First-principles data

| Crystal | Case | Functional | Remark | Result |
|---|---|---|---|---|
| bond scission of adsorbed AlF₃ that gives AlF₂* and F* on rhodium (211) | - | rev-vdW-DF2 | this method missed its lab check | activation barrier from the adsorbed reactant 0.73 eV; energy of the transition state relative to the gas-phase reactant -0.98 eV |
| Ru(cyclo-CH₂CHCHCHCHCH)(CO)₃* → Ru(CO)₃* + cyclo-CH₂CHCHCHCHCH* on Ru(101̄5) | - | r²SCAN+rVV10//rev-vdW-DF2 | the same calculation in rev-vdW-DF2 missed its lab check | activation barrier from the adsorbed reactant 0.37 eV |
| Ta(HBr)(NH)Br* decomposition to Ta(NH)Br* and HBr* over the N-terminated (101̄1) facet of epsilon-TaN | - | rev-vdW-DF2 | this method missed its lab check; the saddle is mainly another motion than the bond's breaking; further bonds break past the saddle | activation barrier from the adsorbed reactant 0.41 eV |
| dissociative step AlCl → Al + Cl with all species adsorbed on Al/Ni-terminated NiAl(110) | - | optB88-vdW//rev-vdW-DF2 | the same calculation in rev-vdW-DF2 missed its lab check; the saddle has no imaginary mode on a rigid slab | activation barrier from the adsorbed reactant 1.12 eV; energy of the transition state relative to the gas-phase reactant -1.14 eV |
| reaction cyclo[C(CHC)CCCHCH]* → cyclo[CCCCHCH]* + CHC* on Al-terminated RuAl(100) | - | RPBE//rev-vdW-DF2 | - | activation barrier from the adsorbed reactant 1.69 eV |
| dissociation of adsorbed SiClN(CH₃)₂ into adsorbed SiN(CH₃)₂ and Cl on the Ni/Si-terminated NiSi(111) surface | - | RPBE//rev-vdW-DF2 | the surface itself rearranges | activation barrier from the adsorbed reactant 0.68 eV |
| the reaction MoO2* → MoO* + O* on Mo(321) precovered with 16.2 Si per nm² | 1.11 nm² cell | RPBE//rev-vdW-DF2 | the surface itself rearranges; the barrier may be far too high, as the path may not begin at the reactant's lowest pose; the saddle has no imaginary mode on a rigid slab | activation barrier from the adsorbed reactant 1.34 eV |
| AlH(N(CH₃)₂)* → Al(N(CH₃)₂)* + H* on W(110) | - | RPBE//rev-vdW-DF2 | - | activation barrier from the adsorbed reactant 0.06 eV |
| scission of COOH* into CO₂* and H* on the (100) face of the δ phase of Ni₂Si terminated by Ni (axes b < a < c) | - | RPBE//rev-vdW-DF2 | - | activation barrier from the adsorbed reactant 1.18 eV |
| cleavage of the Al–CH₃CH(CH₂)CH₃ bond in adsorbed Al(CH₃CH(CH₂)CH₃)Cl₂, yielding AlCl₂* + CH₃CH(CH₂)CH₃*, on Al/Rh-terminated RhAl(110) | - | r²SCAN+rVV10//rev-vdW-DF2 | the same calculation in rev-vdW-DF2 missed its lab check; an earlier saddle may be higher | activation barrier from the adsorbed reactant 0.33 eV; energy of the transition state relative to the gas-phase reactant -1.94 eV |
| loss of one F atom from adsorbed SiClF to the surface, forming SiCl* and F*, on Si-terminated CoSi₂(111) | - | optB88-vdW//rev-vdW-DF2 | the same calculation in rev-vdW-DF2 missed its lab check | activation barrier from the adsorbed reactant 0.94 eV |
| surface decomposition of PF₂* to PF* + F* on the Si termination of tetragonal-phase MoSi₂(112) | - | optB88-vdW//rev-vdW-DF2 | the same calculation in rev-vdW-DF2 missed its lab check | activation barrier from the adsorbed reactant 0.70 eV |
| cleavage of the N,N'-dimethylacetamidinate ligand from adsorbed AlH₂(Me-amd) on Al/Ir-terminated IrAl(110) (both fragments remaining adsorbed) | Me-amd: N,N'-dimethylacetamidinate | RPBE//rev-vdW-DF2 | a bond is so stretched that an adsorbate may be little more than its pieces; the barrier may be far too high, as the path may not begin at the reactant's lowest pose; DFT didn't follow the whole path | activation barrier from the adsorbed reactant 2.43 eV |
| CH₂C_ad → CHC_ad + H_ad on RhSi(011) (MnP-type, Si-terminated, axes b < a < c) | - | r²SCAN+rVV10//rev-vdW-DF2 | the same calculation in rev-vdW-DF2 missed its lab check | activation barrier from the adsorbed reactant 1.17 eV |
| scission of surface-bound CC(CF₃)O into surface-bound CF₃CO and a carbon adatom on Ir(111) | - | rev-vdW-DF2 | this method missed its lab check | activation barrier from the adsorbed reactant 0.64 eV |
| the reaction SiCl3I* → SiCl3* + I* on Si-terminated TaSi2(10-12) | - | r²SCAN+rVV10//rev-vdW-DF2 | the same calculation in rev-vdW-DF2 missed its lab check | activation barrier from the adsorbed reactant 0.33 eV; energy of the transition state relative to the gas-phase reactant -0.17 eV |
| the reaction Ru(tmm)(CO)3* → Ru(tmm)(CO)2* + CO* on Ru/Si-terminated CsCl-type RuSi(110) | tmm: trimethylenemethane | optB88-vdW//rev-vdW-DF2 | the same calculation in rev-vdW-DF2 missed its lab check; the saddle is mainly another motion than the bond's breaking | activation barrier from the adsorbed reactant 0.83 eV; energy of the transition state relative to the gas-phase reactant 0.27 eV |
| reaction Al(iPr-amd)(C2H5)* → Al(C2H5)* + iPr-amd* on Al-terminated θ-CuAl2(001) | iPr-amd: N,N'-diisopropylacetamidinate | RPBE//rev-vdW-DF2 | DFT didn't follow the whole path | activation barrier from the adsorbed reactant 0.87 eV |
| the reaction Ti(N(CH3)2)(Cp)* → Ti(N(CH3)2)* + (Cp)* on Al-terminated γ-TiAl(110) | - | optB88-vdW//rev-vdW-DF2 | the same calculation in rev-vdW-DF2 missed its lab check | activation barrier from the adsorbed reactant 2.02 eV |
| bond scission of adsorbed CH₃NHC that gives CH₂NHC* and H* on nickel (111) | - | optB88-vdW//rev-vdW-DF2 | the same calculation in rev-vdW-DF2 missed its lab check | activation barrier from the adsorbed reactant 1.34 eV |
| the reaction CHC(C)NH2* → CC(C)NH2* + H* on Co(0001) | - | rev-vdW-DF2 | this method missed its lab check | activation barrier from the adsorbed reactant 0.64 eV |
| SiN_ads → N_ads + Si_ads on tetragonal-phase WSi₂(112), Si-terminated | - | r²SCAN+rVV10//rev-vdW-DF2 | the same calculation in rev-vdW-DF2 missed its lab check; the surface itself rearranges; the saddle has no imaginary mode on a rigid slab | activation barrier from the adsorbed reactant 0.55 eV |
| SiO* ⟶ O* + Si* dissociation on the Si-terminated (110) facet of Mo₃Si | - | optB88-vdW//rev-vdW-DF2 | the same calculation in rev-vdW-DF2 missed its lab check | activation barrier from the adsorbed reactant 0.72 eV; energy of the transition state relative to the gas-phase reactant -1.80 eV |
| the reaction SiF3* → SiF2* + F* on Si-terminated C54-TiSi2(111) | - | RPBE//rev-vdW-DF2 | - | activation barrier from the adsorbed reactant 0.40 eV |
| the reaction cyclo[CH2CH2CH2CH2CH2CH2CH2CH]* → cyclo[CH2CH2CH2CH2CH2CH2CHCH]* + H* on Si-terminated PtSi(011) (axes b < a < c) | - | r²SCAN+rVV10//rev-vdW-DF2 | the same calculation in rev-vdW-DF2 missed its lab check | activation barrier from the adsorbed reactant 1.20 eV |
| reaction MoH2Cp2* → MoHCp2* + H* on Mo/N-terminated β-Mo2N(001) | - | rev-vdW-DF2 | this method missed its lab check; it probably has a faster way to split | activation barrier from the adsorbed reactant 0.46 eV; energy of the transition state relative to the gas-phase reactant -3.43 eV |
| loss of one H atom from adsorbed CH₃NH to the surface, forming CH₂NH* and H*, on Si-terminated NiSi₂(111) | - | optB88-vdW//rev-vdW-DF2 | the same calculation in rev-vdW-DF2 missed its lab check | activation barrier from the adsorbed reactant 1.06 eV |
| reaction Al(acac)(CH3)* → Al(CH3)* + acac* on Cu(111) | acac: acetylacetonate | optB88-vdW//rev-vdW-DF2 | the same calculation in rev-vdW-DF2 missed its lab check | activation barrier from the adsorbed reactant 2.05 eV |
| conversion of the adsorbed aluminum complex Al(acac)(CH₃)₂ to Al(CH₃)₂* and acac* on Al₃Sc(111) terminated by a plane of aluminum and scandium atoms | acac: acetylacetonate | r²SCAN+rVV10//rev-vdW-DF2 | the same calculation in rev-vdW-DF2 missed its lab check; an earlier saddle may be higher | activation barrier from the adsorbed reactant 0.36 eV; energy of the transition state relative to the gas-phase reactant -1.24 eV |
| loss of one F atom from adsorbed Al(CH₃)₃F to the surface, forming Al(CH₃)₃* and F*, on Al-terminated Al₃Ta(110) | - | rev-vdW-DF2 | this method missed its lab check; only an estimate, as no saddle converged | activation barrier from the adsorbed reactant 0.66 eV |